| Crystal | Symmetry | System | Theory | Remark | Result |
|---|---|---|---|---|---|
| BiAlSe2 | #15 | - | optB88-vdW | - | density of electronic states g(E) within roughly 0.4 eV on either side of the Fermi level 0.137 states/eV per atom |
| Bi3In3Cd3SeS2 | #8 | - | r²SCAN+D4+SOC | - | density of electronic states g(E) within roughly 0.4 eV on either side of the Fermi level 0.060 states/eV per atom |
| Rh2Mg2Ge | #12 | - | N12 | - | density of electronic states g(E) within roughly 0.4 eV on either side of the Fermi level 0.425 states/eV per atom |
| CoFeZrSc | #99 | - | DFT-PBEsol | - | density of electronic states g(E) within roughly 0.4 eV on either side of the Fermi level 0.577 states/eV per atom; Γ-point frequency of the computational cell's topmost phonon branch 306.0 cm-1 |
| Cd5ZnSe6 | #5 | - | DFT-PBEsol | - | density of electronic states g(E) within roughly 0.4 eV on either side of the Fermi level 0.044 states/eV per atom; alloy formation enthalpy from the P6222 parent compounds ZnSe and CdSe 5.744 meV atom⁻¹ |
| Ca2NiPtGa | Cm | - | hybrid DFT (HSE06) | - | density of electronic states g(E) within roughly 0.4 eV on either side of the Fermi level 0.376 states/eV per atom; alloy formation enthalpy from the Immm parent compounds Ca2Ni2Ga and Ca2Pt2Ga -14.90 meV atom⁻¹ |
| AlTa3C2 | #194 | +0.5% uniaxial strain along [0001] | DFT-PBEsol | - | density of electronic states g(E) within roughly 0.4 eV on either side of the Fermi level 0.191 states/eV per atom; energy relative to the unstrained structure 0.345 meV atom⁻¹; tension-positive uniaxial stress 1.672 GPa |
| Hf8Rh2AgAu | I4/mmm | - | DFT (LDA) | - | density of electronic states g(E) within roughly 0.4 eV on either side of the Fermi level 0.597 states/eV per atom; alloy formation enthalpy from the P4/mmm parent compounds Hf4RhAu and Hf4RhAg -1.653 meV atom⁻¹ |
| Ni10AuAg | #12 | - | DFT-PBEsol | - | density of electronic states g(E) within roughly 0.4 eV on either side of the Fermi level 1.514 states/eV per atom; degree of spin polarisation around EF -60.19 %; G_VRH 83.36 GPa; modulus of elasticity (Hill average) 220.7 GPa; Γ-point frequency of the computational cell's topmost phonon branch 290.7 cm-1; maximum local spin moment 0.592 Bohr magnetons |
| RuCoYP2 | #22 | - | hybrid DFT (HSE06) | - | density of electronic states g(E) within roughly 0.4 eV on either side of the Fermi level 0.280 states/eV per atom; alloy formation enthalpy from the I4/mmm parent compounds YCo2P2 and YRu2P2 93.33 meV atom⁻¹ |
| V3Ta3Se4 | #38 | - | r²SCAN+rVV10 | - | density of electronic states g(E) within roughly 0.4 eV on either side of the Fermi level 0.775 states/eV per atom; Γ-point frequency of the computational cell's topmost phonon branch 265.7 cm-1; alloy formation enthalpy from the I4/mmm parent compounds Ta3Se2 and V3Se2 20.62 meV atom⁻¹ |
| Cu3Ni3Sn2 | Fmmm | - | DFT-PBEsol | - | density of electronic states g(E) within roughly 0.4 eV on either side of the Fermi level 0.523 states/eV per atom; G_VRH 54.32 GPa; modulus of elasticity (Hill average) 146.6 GPa; Γ-point frequency of the computational cell's topmost phonon branch 252.0 cm-1; Voigt-Reuss-Hill Poisson ratio ν_VRH 0.350; polycrystalline longitudinal sound velocity 4.942 km/s |
| NiCo3Rh2Ti2 | #69 | - | DFT (r2SCAN) | - | density of electronic states g(E) within roughly 0.4 eV on either side of the Fermi level 1.013 states/eV per atom; Γ-point frequency of the computational cell's topmost phonon branch 291.4 cm-1; alloy formation enthalpy from the P4/mmm parent compounds TiRhCo2 and TiRhNi2 7.183 meV atom⁻¹ |
| AlB2-type titanium diboride | #191 | - | OFR2 | - | density of electronic states g(E) within roughly 0.4 eV on either side of the Fermi level 0.143 states/eV per atom; unscreened plasma energy averaged over polarisation directions 3.586 eV; free-carrier plasma energy in the ab plane 3.675 eV; ⟨ρλ⟩ (orientational average) 22.91 10⁻¹⁶ Ω m²; ρλ perpendicular to the c-axis 21.04 10⁻¹⁶ Ω m²; ρλ along the c-axis 27.87 10⁻¹⁶ Ω m² |
| NaLi2S9 | Imm2 | - | MS1 | - | density of electronic states g(E) within roughly 0.4 eV on either side of the Fermi level 0.182 states/eV per atom |
| Ga3Ba2Si | #191 | - | rSCAN | - | density of electronic states g(E) within roughly 0.4 eV on either side of the Fermi level 0.434 states/eV per atom |
| WK3S4 | #217 | - | hybrid DFT (HSE06) | - | density of electronic states g(E) within roughly 0.4 eV on either side of the Fermi level 0.501 states/eV per atom; C11 41.01 GPa; C12 4.74 GPa; C44 -2.88 GPa |
| Ti2Ge2O7 | C2/m | on the lattice of Ti2Si2O7 | TM | - | density of electronic states g(E) within roughly 0.4 eV on either side of the Fermi level 0.294 states/eV per atom; degree of spin polarisation around EF 89.38 %; maximum local spin moment 0.855 Bohr magnetons |
| Ca3LaFe4C4 | I4mm | -1.5% biaxial strain in the (100) plane | hybrid DFT (HSE06) | - | density of electronic states g(E) within roughly 0.4 eV on either side of the Fermi level 0.348 states/eV per atom; energy relative to the unstrained structure 4.612 meV atom⁻¹; average in-plane normal stress (+ tensile, − compressive) -3.149 GPa |
| CuCoMn3Zr | #160 | - | DFT-PBEsol | - | density of electronic states g(E) within roughly 0.4 eV on either side of the Fermi level 1.255 states/eV per atom; degree of spin polarisation around EF 3.59 %; maximum local spin moment 0.522 Bohr magnetons; alloy formation enthalpy from the F-43m parent compounds ZrCo4Cu and ZrMn4Cu 4.203 meV atom⁻¹ |
| Pd3O4 | Cmmm | - | HSE12s | - | density of electronic states g(E) within roughly 0.4 eV on either side of the Fermi level 0.318 states/eV per atom; Γ-point frequency of the computational cell's topmost phonon branch 602.2 cm-1 |
| In3Au2CuNi3Pd3 | #2 | - | DFT (LDA) | doubtful: the average over energy may be far from the value at the Fermi level itself, and can even change the other way | density of electronic states g(E) within roughly 0.4 eV on either side of the Fermi level 0.417 states/eV per atom |
| WMoTi2Ge4Si4 | #21 | - | DFT (r2SCAN) | - | density of electronic states g(E) within roughly 0.4 eV on either side of the Fermi level 0.333 states/eV per atom; Γ-point frequency of the computational cell's topmost phonon branch 398.1 cm-1; alloy formation enthalpy from the F222 parent compounds TiWGe2Si2 and TiMoGe2Si2 -0.167 meV atom⁻¹ |
| MoSi5C6 | #156 | - | GFN1-xTB (tight binding) | - | density of electronic states g(E) within roughly 0.4 eV on either side of the Fermi level 0.267 states/eV per atom |